Simulation summary

bcc strontium (311) surface, 8.0 Å thick film; AM05 (remark: doubtful: it includes the strain energy of another functional's geometry); surface energy: 0.68 J/m2
platinum (001) surface, 3.9 Å thick film; PET-OMat-S (machine-learned potential); surface energy: 1.82 J/m2; vs experiment: Pt (Fm-3m): mean surface energy 2.28 J/m² (at the melting point)